orthorhombic Hf6MnPt2 (space group Amm2, no. 38) by r²SCAN → Mn-projected spin moment magnitude from a calculation with spin-orbit coupling 0.81 μB, total spin magnetization with SOC 0.08 μB per formula unit
orthorhombic NaEuPd2Sn4 (space group Amm2, no. 38) by r²SCAN → Eu-projected spin moment magnitude from a calculation with spin-orbit coupling 6.77 μB, total spin magnetization with SOC 6.94 μB per formula unit
triclinic NiRh4Ir7 (space group P-1, no. 2) by r²SCAN → Ni-projected spin moment magnitude from a calculation with spin-orbit coupling 0.79 μB, Rh-projected spin moment magnitude from a calculation with spin-orbit coupling 0.14 μB, Ir-projected spin moment magnitude from a calculation with spin-orbit coupling 0.10 μB, total spin magnetization with SOC 1.95 μB per formula unit
tetragonal Cr3SnN (space group P-4m2, no. 115) by r²SCAN → Cr-projected spin moment magnitude from a calculation with spin-orbit coupling 2.65 μB
tetragonal Ni9Pt2Cu (space group P4/mmm, no. 123) by r²SCAN → Pt-projected spin moment magnitude from a calculation with spin-orbit coupling 0.37 μB, total spin magnetization with SOC 7.51 μB per formula unit
tetragonal VRhPt14 (space group P4/mmm, no. 123) by r²SCAN → V-projected spin moment magnitude from a calculation with spin-orbit coupling 1.39 μB, Rh-projected spin moment magnitude from a calculation with spin-orbit coupling 0.43 μB, total spin magnetization with SOC 0.75 μB per formula unit
tetragonal Hf6CoCu (space group I4/mmm, no. 139) by r²SCAN → Co-projected spin moment magnitude from a calculation with spin-orbit coupling 1.50 μB
tetragonal Co4PdPt5 (space group P4/mmm, no. 123) by r²SCAN → Co-projected spin moment magnitude from a calculation with spin-orbit coupling 2.21 μB, Pd-projected spin moment magnitude from a calculation with spin-orbit coupling 0.20 μB, Pt-projected spin moment magnitude from a calculation with spin-orbit coupling 0.38 μB, total spin magnetization with SOC 10.35 μB per formula unit